With optB88-vdW//rev-vdW-DF2, we obtain for cyclo[C(CH2CH3)CH2CH2CH2CH2]_ads → cyclo[C(CH2CH3)CH2CH2CH2CH]_ads + H_ads at the ruthenium (10-11) surface (remark: the same calculation in rev-vdW-DF2 missed its lab check) an activation energy (E_a) relative to the adsorbed reactant state of 0.05 eV.

Calculations on the reaction Mo(OH)* → Mo* + OH* on Mo/Si-terminated tetragonal MoSi2(110) with r2SCAN+rVV10//rev-vdW-DF2 (remark: the same calculation in rev-vdW-DF2 missed its lab check) yield an activation energy (E_a) relative to the adsorbed reactant state of 0.85 eV.

With RPBE//rev-vdW-DF2, we obtain for the H-transfer step from adsorbed SiHCl2 to the Mo(321) surface, SiHCl2* → SiCl2* + H* (remark: a reactant or product has no intact minimum; further bonds break past the saddle) an activation energy (E_a) relative to the adsorbed reactant state of 0.10 eV.

With r2SCAN+rVV10//rev-vdW-DF2, we obtain for the reaction AlH3(N(CH3)3)* → AlH3* + N(CH3)3* on Al/Ni-terminated NiAl(110) (remark: the same calculation in rev-vdW-DF2 missed its lab check; only an estimate, as no saddle converged) an activation energy (E_a) relative to the adsorbed reactant state of 0.92 eV and a transition-state energy relative to the gas-phase reactant of -1.43 eV.